Simulation summary

formula	symmetry	theory	remark	ratio of bulk modulus to shear modulus	longitudinal wave speed cL [km/s]	S-wave velocity VS [km/s]	Debye-averaged speed of sound [km/s]	characteristic Debye temperature Θ [K]	minimal lattice thermal conductivity (k_min) [W m-1 K-1]
Ba₂InAsO	P2₁/m, No. 11	r2SCAN+rVV10	-	2.05	3.63	1.98	2.20	214	0.45
Sr₂CuMnO₃S	P4/nmm, No. 129	DFT (r2SCAN)	-	1.81	5.77	3.26	3.62	441	1.1
CaZr₂Pd₃	P4/mmm, No. 123	DFT (r2SCAN)	metallic, and in good metals electrons carry most of the heat	3.06	4.27	2.03	2.29	250	0.63
In₂Ta₃Te₆	R32, No. 155	r2SCAN+rVV10	metallic, and in good metals electrons carry most of the heat	1.47	3.15	1.88	2.09	204	0.42
Ta₈Nb	I4/mmm, No. 139	DFT (r2SCAN)	metallic, and in good metals electrons carry most of the heat	3.20	4.24	1.99	2.24	255	0.67
C₄H₃AgN₂O	P2₁/c, No. 14	r2SCAN+rVV10	-	2.49	4.10	2.10	2.35	327	1.0
CuSi₆₄	R3̄m, No. 166	DFT (r2SCAN)	metallic, and in good metals electrons carry most of the heat	1.67	8.56	4.95	5.49	603	1.4
Sn2GeSe3	Immm	r2SCAN+rVV10	metallic, and in good metals electrons carry most of the heat	1.67	4.17	2.40	2.67	271	0.58
ordered NiPdSn₀.₅Si₀.₅	P4mm, No. 99	DFT (r2SCAN)	metallic, and in good metals electrons carry most of the heat	3.74	4.90	2.18	2.45	301	0.88
Sc2V2O7	Fd-3m	r2SCAN+U	-	2.18	8.99	4.80	5.36	732	2.2
MgZn₂Al₆	C2/m, No. 12	DFT (r2SCAN)	metallic, and in good metals electrons carry most of the heat	2.65	5.82	2.91	3.27	384	1.0
Cu₃GaAl₂Se₆	C2, No. 5	DFT (r2SCAN)	-	2.24	4.75	2.51	2.81	300	0.70
Ba₂InGaO₅	Imma, No. 74	DFT (r2SCAN)	-	2.06	5.37	2.92	3.25	387	0.99
NaZnPO₄	P2₁/c, No. 14	DFT (r2SCAN)	-	2.46	5.03	2.58	2.90	361	0.99
PtVSe₄	Cm, No. 8	r2SCAN+rVV10	-	1.88	3.13	1.74	1.94	208	0.48
PdPtB	Pmn2₁, No. 31	DFT (r2SCAN)	metallic, and in good metals electrons carry most of the heat	3.93	4.52	1.97	2.23	282	0.85